Calculated properties

According to optB88-vdW, IrO4Ru (#14) (1:1 superlattice) has a calculated VBM–CBM gap of 0.00 eV.